* amorphous phase of In-Ga-Zn-O with 5:1:3 cation stoichiometry, O atom (bonded to 3 In; 2.79 Å from the defect) at two interstitial H from a split H2 (charge 0; as one H on metal and a hydroxyl; the metals nearest to either H are Zn at 1.7 Å, Zn at 2.0 Å, In at 2.5 Å, In at 2.6 Å and In at 2.6 Å): DFT (r2SCAN) (remark: not checked against measurements; a learned potential made the glass; with the core hole its sign may differ) O 1s XPS binding energy shift (initial-state approximation) referenced to the mean of all O sites in the defect-free film -0.16 eV, initial-state O 1s core-level shift (CLS) from the same atom's binding energy in the pristine structure 0.01 eV
* amorphous phase of In-Ga-Zn-O with 5:1:6 cation stoichiometry, O atom (neighbours Zn at 1.98 Å (which has 3 O), In at 2.05 Å (3 O), In at 2.20 Å (6 O), Zn at 2.38 Å (5 O); 2.9 Å from the defect) at an O vacancy holding one H (charge -1; as H on metal; the missing O was bonded to 1 In and 2 Zn; nearest metals Zn at 1.9 Å, Zn at 2.0 Å, In at 2.4 Å, In at 2.7 Å and Zn at 2.8 Å): DFT (r2SCAN) (remark: not checked against measurements; a learned potential made the glass; metals trap two of the electrons, and in HSE06 such forms are almost never as stable as charge +1; without the cell's charged background, about 0.2 eV higher per unit of positive charge; with the core hole its sign may differ) O 1s XPS binding energy shift (initial-state approximation) referenced to the mean of all O sites in the defect-free film 0.23 eV, initial-state O 1s core-level shift (CLS) from the same atom's binding energy in the pristine structure 0.43 eV
* amorphous indium zinc oxide with an atomic In:Zn ratio of 2:1, O atom (bonded to 3 In and 1 Zn; 2.81 Å from the defect) at interstitial H (charge -1; as a hydroxyl; nearest metals Zn at 2.5 Å, In at 2.5 Å, Zn at 2.5 Å, In at 2.9 Å and Zn at 3.1 Å): DFT (r2SCAN) (remark: not checked against measurements; a learned potential made the glass; it may ionize in a larger cell; metals trap two of the electrons, and in HSE06 such forms are almost never as stable as charge +1; without the cell's charged background, about 0.2 eV higher per unit of positive charge; with the core hole its sign may differ) O 1s XPS binding energy shift (initial-state approximation) referenced to the mean of all O sites in the defect-free film -0.60 eV, initial-state O 1s core-level shift (CLS) from the same atom's binding energy in the pristine structure 0.01 eV
* amorphous phase of In-Ga-Zn-O with 1:4:1 cation stoichiometry, O atom (bonded to 1 In, 1 Ga and 1 Zn; 3.05 Å from the defect) at an O vacancy with one H 2.6 Å away (charge -1; as H on metal; the missing O was bonded to 1 In and 2 Ga; the metals nearest to the vacant site are Ga at 1.4 Å, In at 1.9 Å, Ga at 2.1 Å, Zn at 3.1 Å and Ga at 3.4 Å): DFT (r2SCAN) (remark: not checked against measurements; a learned potential made the glass; metals trap two of the electrons, and in HSE06 such forms are almost never as stable as charge +1; without the cell's charged background, about 0.2 eV higher per unit of positive charge; with the core hole its sign may differ) O 1s XPS binding energy shift (initial-state approximation) referenced to the mean of all O sites in the defect-free film -0.46 eV, initial-state O 1s core-level shift (CLS) from the same atom's binding energy in the pristine structure -0.28 eV